When TaWSSe3 in P3m1, trigonal is calculated with rVV10, the C33 is 57.73 GPa, the C44 is 10.16 GPa and the polycrystalline Poisson's ratio ν (Hill average) is 0.265. We ran HSE03 on Ta5Cr in P-3m1 and found that its C33 is 253.9 GPa, its C44 is 80.46 GPa, its polycrystalline Poisson's ratio ν (Hill average) is 0.379, its vL (polycrystal) is 4.184 km s⁻¹, its isotropic aggregate VS is 1.847 km s⁻¹ and its elastic-constant Debye temperature TD is 241.1 K. We ran GGA-PBEsol on Cs2MgI2Br2 in I4/mmm, tetragonal and found that its C33 is 26.49 GPa, its C44 is 2.25 GPa, its highest zone-center phonon frequency of the computed cell is 202.4 1/cm, its E_mix (ref. Cs2MgBr4 and Cs2MgI4, both I4/mmm) is -19.90 meV per atom and its polycrystalline Poisson's ratio ν (Hill average) is 0.324. When Y3Ni2CuAl3 in P-62m is calculated with GGA-PBEsol, the C33 is 135.0 GPa, the C44 is 67.97 GPa, the polycrystalline Poisson's ratio ν (Hill average) is 0.299, the vL (polycrystal) is 5.388 km s⁻¹, the isotropic aggregate VS is 2.884 km s⁻¹ and the elastic-constant Debye temperature TD is 366.8 K. We ran GGA-PBEsol on SrIr3B2 in P6/mmm, hexagonal and found that its C33 is 479.8 GPa, its C44 is 130.2 GPa, its polycrystalline Poisson's ratio ν (Hill average) is 0.257, its vL (polycrystal) is 5.467 km s⁻¹, its isotropic aggregate VS is 3.125 km s⁻¹ and its elastic-constant Debye temperature TD is 434.2 K. We ran GGA-PBEsol on CuBS2 in I-42d, tetragonal and found that its C33 is 180.3 GPa, its C44 is 84.29 GPa, its polycrystalline Poisson's ratio ν (Hill average) is 0.276, its vL (polycrystal) is 7.219 km s⁻¹, its isotropic aggregate VS is 4.018 km s⁻¹ and its elastic-constant Debye temperature TD is 555.6 K. We ran GGA-PBEsol on Y2ScAg3 in P4/mmm and found that its C33 is 111.4 GPa, its C44 is 39.78 GPa, its Drude plasma energy ħω_p averaged over directions is 4.616 eV, its ħω_p,ab is 4.787 eV, its free-carrier plasma energy in the c direction is 4.254 eV and its bulk resistivity × MFP, directional mean is 12.47 10⁻¹⁶ Ω m². Experiment gives BaO (NaCl structure, Fm-3m) a Debye temperature of 291 K (from elastic constants, from measured elastic constants). Experiment gives BaO (rock salt, Fm-3m) a Poisson's ratio of 0.297 (298 K, adiabatic, Hill average of single-crystal constants, ultrasonic pulse), a longitudinal speed of sound of 4.523 km/s (298 K, adiabatic, Hill average of single-crystal constants, ultrasonic pulse) and a transverse speed of sound of 2.43 km/s (polycrystal). When B8 BaO is calculated with r²SCAN, the C33 is 171.8 GPa, the C44 is 24.10 GPa, the polycrystalline Poisson's ratio ν (Hill average) is 0.324, the vL (polycrystal) is 4.303 km s⁻¹, the isotropic aggregate VS is 2.195 km s⁻¹ and the elastic-constant Debye temperature TD is 267.4 K. We ran GGA-PBEsol on RbLiGeF6 in P312 and found that its C33 is 45.23 GPa, its C44 is 14.05 GPa, its polycrystalline Poisson's ratio ν (Hill average) is 0.293, its vL (polycrystal) is 3.724 km s⁻¹, its isotropic aggregate VS is 2.014 km s⁻¹ and its elastic-constant Debye temperature TD is 268.0 K. When ScZr4 in I4/m, tetragonal is calculated with HSE, the C33 is 109.5 GPa, the C44 is 45.84 GPa, the polycrystalline Poisson's ratio ν (Hill average) is 0.319, the vL (polycrystal) is 4.703 km s⁻¹, the isotropic aggregate VS is 2.426 km s⁻¹ and the elastic-constant Debye temperature TD is 282.4 K. When MoNi3Zn2 in P4/mmm, tetragonal is calculated with GGA-PBEsol, the C33 is 238.0 GPa, the C44 is 136.1 GPa, the polycrystalline Poisson's ratio ν (Hill average) is 0.302, the vL (polycrystal) is 5.813 km s⁻¹, the isotropic aggregate VS is 3.093 km s⁻¹ and the elastic-constant Debye temperature TD is 450.9 K. We ran GGA-PBEsol on Ga2SiS in I-42d, tetragonal and found that its C33 is 102.8 GPa, its C44 is 47.13 GPa, its polycrystalline Poisson's ratio ν (Hill average) is 0.266, its vL (polycrystal) is 5.467 km s⁻¹, its isotropic aggregate VS is 3.086 km s⁻¹ and its elastic-constant Debye temperature TD is 368.6 K. When NaAgTiF6 in P312, trigonal is calculated with BEEF-vdW, the C33 is 40.42 GPa, the C44 is 8.00 GPa, the polycrystalline Poisson's ratio ν (Hill average) is 0.352, the vL (polycrystal) is 3.549 km s⁻¹, the isotropic aggregate VS is 1.696 km s⁻¹ and the elastic-constant Debye temperature TD is 226.5 K. When TaCoAl5 in P4/mmm is calculated with GGA-PBEsol, the C33 is 257.1 GPa, the C44 is 75.75 GPa, the polycrystalline Poisson's ratio ν (Hill average) is 0.260, the vL (polycrystal) is 6.338 km s⁻¹, the isotropic aggregate VS is 3.610 km s⁻¹ and the elastic-constant Debye temperature TD is 483.4 K. We ran GGA-PBEsol on Hf2N2O in I4/mmm and found that its C33 is 282.1 GPa, its C44 is 21.18 GPa, its polycrystalline Poisson's ratio ν (Hill average) is 0.382, its vL (polycrystal) is 5.403 km s⁻¹, its isotropic aggregate VS is 2.362 km s⁻¹ and its elastic-constant Debye temperature TD is 308.7 K. We ran GGA-PBEsol on Sn2PbSi in P3m1, trigonal and found that its C33 is 89.16 GPa, its C44 is 17.14 GPa, its polycrystalline Poisson's ratio ν (Hill average) is 0.306, its vL (polycrystal) is 3.390 km s⁻¹, its isotropic aggregate VS is 1.793 km s⁻¹ and its elastic-constant Debye temperature TD is 187.7 K. When TiNiIn in P-62m, hexagonal is calculated with GGA-PBEsol, the C33 is 145.5 GPa, the C44 is 90.94 GPa, the highest zone-center phonon frequency of the computed cell is 256.1 1/cm, the polycrystalline Poisson's ratio ν (Hill average) is 0.336, the vL (polycrystal) is 5.138 km s⁻¹ and the isotropic aggregate VS is 2.551 km s⁻¹. When Sc6Sn2C in P-3m1, trigonal is calculated with GGA-PBEsol, the C33 is 146.2 GPa, the C44 is 43.96 GPa, the polycrystalline Poisson's ratio ν (Hill average) is 0.233, the vL (polycrystal) is 5.516 km s⁻¹, the isotropic aggregate VS is 3.254 km s⁻¹ and the elastic-constant Debye temperature TD is 395.4 K. When Ta2Pt3 in I4/mmm, tetragonal is calculated with GGA-PBEsol, the C33 is 420.5 GPa, the C44 is 136.7 GPa, the polycrystalline Poisson's ratio ν (Hill average) is 0.317, the vL (polycrystal) is 4.546 km s⁻¹, the isotropic aggregate VS is 2.352 km s⁻¹ and the elastic-constant Debye temperature TD is 312.9 K. When B4P2AsSb in R3m, rhombohedral is calculated with GGA-PBEsol, the C33 is 347.9 GPa, the C44 is 111.5 GPa, the polycrystalline Poisson's ratio ν (Hill average) is 0.158, the estimated Vickers hardness (empirical correlation) is 18.78 GPa, the vL (polycrystal) is 8.138 km s⁻¹ and the isotropic aggregate VS is 5.185 km s⁻¹. We ran GGA-PBEsol on WAu4 in R-3m, rhombohedral and found that its C33 is 273.4 GPa, its C44 is 31.95 GPa, its polycrystalline Poisson's ratio ν (Hill average) is 0.440, its vL (polycrystal) is 3.477 km s⁻¹, its isotropic aggregate VS is 1.143 km s⁻¹ and its elastic-constant Debye temperature TD is 151.6 K. When LaTiRh2Zn in I-4m2 is calculated with GGA-PBEsol, the C33 is 178.1 GPa, the C44 is 12.62 GPa, the polycrystalline Poisson's ratio ν (Hill average) is 0.418, the vL (polycrystal) is 4.285 km s⁻¹, the isotropic aggregate VS is 1.608 km s⁻¹ and the elastic-constant Debye temperature TD is 205.7 K. We ran GGA-PBEsol on Ni6AlAs in P4/mmm, tetragonal and found that its C33 is 298.5 GPa, its C44 is 118.9 GPa, its polycrystalline Poisson's ratio ν (Hill average) is 0.306, its vL (polycrystal) is 6.250 km s⁻¹, its isotropic aggregate VS is 3.307 km s⁻¹ and its elastic-constant Debye temperature TD is 495.6 K. When W2Pt3 in I4/mmm, tetragonal is calculated with GGA-PBEsol, the C33 is 471.6 GPa, the C44 is 136.2 GPa, the polycrystalline Poisson's ratio ν (Hill average) is 0.305, the vL (polycrystal) is 4.816 km s⁻¹, the isotropic aggregate VS is 2.549 km s⁻¹ and the elastic-constant Debye temperature TD is 343.3 K. When NbNiCuAl in P-6m2 is calculated with GGA-PBEsol, the C33 is 341.2 GPa, the C44 is 83.13 GPa, the polycrystalline Poisson's ratio ν (Hill average) is 0.289, the vL (polycrystal) is 6.380 km s⁻¹, the isotropic aggregate VS is 3.478 km s⁻¹ and the elastic-constant Debye temperature TD is 483.5 K. We ran rVV10 on NbTiS3Te in P3m1, trigonal and found that its C33 is 55.38 GPa, its C44 is 8.39 GPa and its polycrystalline Poisson's ratio ν (Hill average) is 0.327. When Cu2SnGaP4 in I-4 is calculated with GGA-PBEsol, the C33 is 104.3 GPa, the C44 is 23.89 GPa and the polycrystalline Poisson's ratio ν (Hill average) is 0.437. We ran BEEF-vdW on Li2CaTiO4 in I-42m and found that its C33 is 58.92 GPa, its C44 is 42.61 GPa, its polycrystalline Poisson's ratio ν (Hill average) is 0.290, its vL (polycrystal) is 6.370 km s⁻¹, its isotropic aggregate VS is 3.466 km s⁻¹ and its elastic-constant Debye temperature TD is 506.6 K. We ran HISS on NbGeP in P4/nmm, tetragonal and found that its C33 is 446.3 GPa, its C44 is 95.34 GPa, its polycrystalline Poisson's ratio ν (Hill average) is 0.223, its vL (polycrystal) is 7.044 km s⁻¹, its isotropic aggregate VS is 4.207 km s⁻¹ and its elastic-constant Debye temperature TD is 555.0 K. We ran GGA-PBEsol on Zr2NbB6 in P6/mmm, hexagonal and found that its C33 is 435.2 GPa, its C44 is 255.4 GPa, its polycrystalline Poisson's ratio ν (Hill average) is 0.167, its vL (polycrystal) is 9.398 km s⁻¹, its isotropic aggregate VS is 5.941 km s⁻¹ and its elastic-constant Debye temperature TD is 911.8 K. We ran GGA-PBEsol on ordered Zr0.5Ti0.5ZnCuIn in P-4m2, tetragonal and found that its C33 is 151.0 GPa, its C44 is 60.07 GPa, its polycrystalline Poisson's ratio ν (Hill average) is 0.340, its vL (polycrystal) is 4.633 km s⁻¹, its isotropic aggregate VS is 2.280 km s⁻¹ and its elastic-constant Debye temperature TD is 302.1 K. When La2PdAgGe2 in P-6m2, hexagonal is calculated with GGA-PBEsol, the C33 is 82.45 GPa, the C44 is 34.41 GPa, the Drude plasma energy ħω_p averaged over directions is 2.831 eV, the ħω_p,ab is 3.293 eV, the free-carrier plasma energy in the c direction is 1.537 eV and the bulk resistivity × MFP, directional mean is 24.91 10⁻¹⁶ Ω m².